1. ThH2I2 (R-3m): r2SCAN+rVV10 centroid of the occupied I 5p PDOS (E_VBM = 0) -1.56 eV
2. Ba2Sb2Se5 (P21): r2SCAN+rVV10 centroid of the occupied Se 4p PDOS (E_VBM = 0) -2.21 eV
3. BaNpS3 (Pnma): r2SCAN+rVV10 centroid of the occupied S 3p PDOS (E_VBM = 0) -2.16 eV
4. SrGdAgS3 (C2/m): r²SCAN centroid of the occupied S 3p PDOS (E_VBM = 0) -2.61 eV
5. Na4Ca2SnAs4 (Cc): r2SCAN+rVV10 centroid of the occupied As 4p PDOS (E_VBM = 0) -1.57 eV
6. BaAgScSe2S (Cmcm): r²SCAN centroid of the occupied Se 4p PDOS (E_VBM = 0) -2.31 eV, number of electrons in occupied 3p states per S atom 5.1, centroid of the occupied S 3p PDOS (E_VBM = 0) -2.95 eV
7. BaCuScSeS2 (Cmcm): r²SCAN centroid of the occupied Se 4p PDOS (E_VBM = 0) -3.26 eV, number of electrons in occupied 3p states per S atom 5.1, centroid of the occupied S 3p PDOS (E_VBM = 0) -3.05 eV
8. LaAgGeTe3 (P21/m): r2SCAN+rVV10 centroid of the occupied Ge 4s PDOS (E_VBM = 0) -6.89 eV, number of electrons in occupied 4p states per Ge atom 2.1, number of electrons in occupied 5s states per Te atom 1.7, centroid of the occupied Te 5s PDOS (E_VBM = 0) -10.86 eV, number of electrons in occupied 5p states per Te atom 4.4, centroid of the occupied Te 5p PDOS (E_VBM = 0) -2.28 eV